First-principles data

When the (001) Nb<sub>4</sub>Ru surface in C2/m (8.5 Å film) is calculated with r2SCAN+SOC, the density of states within about 0.2 eV of the Fermi energy is 0.925 states/eV per atom. We ran HSE06 on barium on the calcium site in alpha-ThSi2-type calcium disilicide (1 in 10) and found that its density of states within about 0.4 eV of the Fermi energy is 0.241 states/eV per atom.